- bare Ru(0001) versus 4H-SiC(0001), with one OH on each top Si atom, initial uptake of tricarbonyl(trimethylenemethane)ruthenium after the inhibitor (dimethylamino)trimethylsilane (100 Pa; a layer with a one-molecule gap in each cell wherever it stays), precursor supplied at 10 Pa: transition-state theory on r2SCAN+rVV10 (no better than guessing on published processes) (remark: this method missed its lab check on sticking probabilities; first steps on ideal surfaces, not a film's selectivity; this approach missed its lab check on selectivity; uptake on Ru(0001) may be too high; uptake on hydroxylated SiC may be too high) log10 of the uptake rate on Ru(0001) over that on hydroxylated SiC at 150 °C 21.2, log10 of the uptake rate on Ru(0001) over that on hydroxylated SiC at 250 °C 17.8, log10 of the uptake rate on Ru(0001) over that on hydroxylated SiC at 350 °C 15.6